Simulation summary

* B3P2As (P3m1), neutral vacant B site (next to 1 As and 3 P), 24-atom simulation cell: HSE06 calculated widest band gap in the vicinity of the Fermi level 0.648 eV, calculated HOMO-LUMO gap 0.000 eV
* GaAl4P2As3 (Cm): r²SCAN unit cell dimension a 13.12 Å, lattice parameter b 3.954 Å, c lattice constant 9.688 Å
* SnGe6Se3S2Te2 (Imm2): GGA-PBEsol ΔE_f -0.20 eV atom⁻¹
* ScRhZn4 (F-43m), neutral interstitial B atom, 24-atom simulation cell: HSE06 calculated HOMO-LUMO gap 0.000 eV
* RhAg2F8 (C2/m): AM05 net magnetic moment μ 0.15 μB per atom
* Hf2ZrVN4 (R3m), (11-20) surface plane, 6.3 Å thick film: GGA-PBEsol workfunction 3.35 eV
* Sn4PtS8Se2 (Cm): r2SCAN+D3(BJ) cell volume per atom 23.1 A^3/atom
* ZnGe2O5 (C2/c): rigid-ion Morse (force field) G_H 65.10 GPa, Hill-averaged Young's modulus 173.2 GPa, maximum phonon frequency at Γ (simulation cell) 954.4 1/cm, Hill-averaged Poisson ratio 0.331, polycrystalline longitudinal sound velocity 6.928 km/s, polycrystalline shear wave velocity 3.486 km/s
* Ni3CuAl4 (Im-3m), neutral Al-on-Cu antisite, 32-atom cell, from the pure elements: MACE-MPA-0 (machine-learned potential) E_form 1.25 eV
* Pt4Cu5 (I4/mmm), (0 0 1) surface plane, 3.8 Å thick film: r2SCAN+SOC electronic density of states near the Fermi level (within about 0.2 eV) 0.938 states/eV per atom
* SnTe2 (P4_2/nmc): LDA (remark: doubtful: it relaxed to a cell whose proportions differ from the given one's by over 8%) C33 37.13 GPa, C44 7.94 GPa, Hill-averaged Poisson ratio 0.382
* ZrNbNiP (P2_1/m): TM (remark: doubtful: it includes the strain energy of another functional's geometry) ΔE_f -0.93 eV atom⁻¹
* NiCu5Al2 (Fddd): r²SCAN electronic density of states near the Fermi level (within about 0.4 eV) 0.359 states/eV per atom
* Co3Ga, (100) film, about 7 Å thick: v2-sregTM electronic density of states near the Fermi level (within about 0.2 eV) 0.879 states/eV per atom, spin polarization ratio near the Fermi energy -56.29 %, highest spin moment of any atom 1.737 μ_B
* NbMo4Pt2Cu (P-4m2), substitutional Ag impurity at the Cu site, sublattice concentration 1/4: r²SCAN electronic density of states near the Fermi level (within about 0.4 eV) 0.731 states/eV per atom
* Hf4TiC2N3 (Immm), (0 0 1) surface plane, 7.9 Å thick film: r2SCAN+SOC workfunction 3.51 eV
* Sc5Co2 (C2/c), (0 0 1) surface plane, 9.5 Å thick film: r²SCAN mean nearest-neighbour distance 2.429 Å, slab thickness between the outermost nuclei 8.240 Å, shortest interatomic distance 2.283 Å
* VMoIr6 (P-6m2), substitutional Cu impurity at the Ir site (site 2 of 2), dopant: Cu, 8.33%: HSE06 electronic density of states near the Fermi level (within about 0.4 eV) 0.403 states/eV per atom
* Ag2TeO3 (P21/c), (001) surface, 7.2 Å film: GGA-PBEsol E_vac − E_VBM 4.76 eV
* CsRbTlSb (Imm2), (1 0 0) surface plane, 4.6 Å thick film: HSE06 calculated lowest direct bandgap 1.090 eV
* wolframite-type ZnMoO4, substitutional Mn impurity at the Mo site, sublattice concentration 1/4: TM (remark: doubtful: it includes the strain energy of another functional's geometry) substitutional energy 4.30 eV
* Sc3Pt2Au (P4/mmm), substitutional Cu impurity at the Pt site, sublattice concentration 1/8: OFR2 (remark: doubtful: it includes the strain energy of another functional's geometry) substitutional energy 1.73 eV
* cubic Mg2Ge, substitutional Ni impurity at the Mg site, sublattice concentration 1/32: r²SCAN (remark: doubtful: the moment doesn't fit the electron count, so bands are partly filled on this k-mesh) total spin magnetic moment of the cell 0.889 μ_B, highest spin moment of any atom 0.719 μ_B
* Ti6Ni7Al16 (Fm-3m), Cd substituting for Al (12-fold site), 1 in 16: r2SCAN+rVV10 substitutional energy 1.81 eV